Calculated properties

gas-phase dissociation Cu(MeCp)2⁺ → Cu(MeCp) + MeCp⁺
functional: ωB97M-V//ωB97X-D3(BJ)
remark: not checked against measurements; a ground state's spin is unsure
ΔE_diss(0 K): 3.39 eV